Sc2Pt3Al (R-3m) by r2SCAN+D3(BJ) => N(E) within ~0.4 eV of EF 0.492 states/eV per atom
monoclinic Si8CGe7 (Cm) by DFT-PBEsol => N(E) within ~0.4 eV of EF 0.093 states/eV per atom
rhombohedral La2Rh3Al (R-3m), Al_Rh^{×} defect, 24-atom simulation cell by hybrid DFT (HSE06) => N(E) within ~0.4 eV of EF 0.418 states/eV per atom
Nb2AlC MAX phase (P63/mmc), Y substituting for Nb, 1 in 16 by DFT-PBEsol => N(E) within ~0.4 eV of EF 0.367 states/eV per atom
orthorhombic NiZnAl4 (Fddd), Sn_Al defect, sublattice concentration 1/16 by hybrid DFT (HSE06) => N(E) within ~0.4 eV of EF 0.240 states/eV per atom
tetragonal LaPd4P2 (P42/mnm) by hybrid DFT (HSE06) => N(E) within ~0.4 eV of EF 0.488 states/eV per atom
tetragonal La2RuPt3As4 (P-4m2), Vac_As^{×} defect (site 2 of 3), 30-atom simulation cell by DFT (r2SCAN) => N(E) within ~0.4 eV of EF 0.573 states/eV per atom
tetragonal Y2BiO2 (I4/mmm), In_Bi defect, 20% In doping by r2SCAN+SOC => N(E) within ~0.4 eV of EF 0.213 states/eV per atom
tetragonal MnCoFe3Ni3 (I4mm) by DFT (r2SCAN) => N(E) within ~0.4 eV of EF 0.727 states/eV per atom, degree of spin polarisation around EF -58.66 %, largest local magnetic moment (spin contribution) 3.567 Bohr magnetons, energy of mixing ΔE_mix (reference states: Mn2Fe3Ni3 and Co2Fe3Ni3, both in space group P4mm) 7.603 meV per atom
hexagonal Hf2Mo3Si (P63/mmc), Zr_Hf defect, 25% Zr doping by PBEsol+SOC => N(E) within ~0.4 eV of EF 0.719 states/eV per atom
cubic BaYB12 (Fm-3m), La_Ba defect, sublattice concentration 1/4 by DFT (r2SCAN) => N(E) within ~0.4 eV of EF 0.092 states/eV per atom
orthorhombic La4AlSn3 (Pmm2) by DFT-PBEsol => N(E) within ~0.4 eV of EF 0.885 states/eV per atom
tetragonal Ca8BiSb5 (I-4), Ca_i^{×} defect, 28-atom simulation cell by DFT-PBEsol => N(E) within ~0.4 eV of EF 0.424 states/eV per atom
tetragonal LaCu2GaSn (P4/nmm), Ga_Sn^{×} defect, 30-atom simulation cell by DFT (r2SCAN) => N(E) within ~0.4 eV of EF 0.439 states/eV per atom
Sc10Ge3Te3 (P-62m), neutral Sc-on-Te antisite, 32-atom cell by r2SCAN+D3(BJ)-ATM => N(E) within ~0.4 eV of EF 0.824 states/eV per atom
rhombohedral Hf3Ti3VN7 (R3m), Mo_Hf defect (site 1 of 3), 16.7% Mo doping by DFT (r2SCAN) => N(E) within ~0.4 eV of EF 0.451 states/eV per atom
orthorhombic Zr6Zn5In (Immm) by DFT-PBEsol => N(E) within ~0.4 eV of EF 0.760 states/eV per atom, Hill shear modulus 39.24 GPa, Hill-averaged Young's modulus 105.3 GPa, Poisson's ratio (Voigt–Reuss–Hill average) 0.342, longitudinal acoustic velocity (polycrystalline average) 4.683 km/s, polycrystalline transverse sound velocity 2.296 km/s
Ta2TiC3 (Pmmm) by rev-vdW-DF2 => N(E) within ~0.4 eV of EF 0.320 states/eV per atom
monoclinic Ta2Nb4C3 (Cm) by optB88-vdW => N(E) within ~0.4 eV of EF 0.463 states/eV per atom
Au2Ag3 (I4/mmm), In substituting for Ag (next to 8 Ag and 4 Au), 1 in 15 by SCAN+rVV10 => N(E) within ~0.4 eV of EF 0.256 states/eV per atom
orthorhombic WMoSiGe3 (Amm2) by hybrid DFT (HSE06) => N(E) within ~0.4 eV of EF 0.104 states/eV per atom
cubic NbCoNiAl (F-43m), Vac_Ni^{×} defect, 32-atom simulation cell by HISS => N(E) within ~0.4 eV of EF 0.251 states/eV per atom, degree of spin polarisation around EF 33.35 %, total spin magnetic moment of the cell 17.85 Bohr magnetons, largest local magnetic moment (spin contribution) 1.842 Bohr magnetons
AuAg2SiSe4 (I-42m), Sb substituting for Si, 1 in 4 by BLYP => N(E) within ~0.4 eV of EF 0.470 states/eV per atom
trigonal Ca2Pt6Si3 (P31m), Si_Pt^{×} defect (10-fold site), 33-atom simulation cell by DFT (LDA) => N(E) within ~0.4 eV of EF 0.430 states/eV per atom